First-principles data

monoclinic InScY$_2$N$_4$ (#8) was studied in PBE, where its ΔH$_f$ equals -1.2 eV per atom.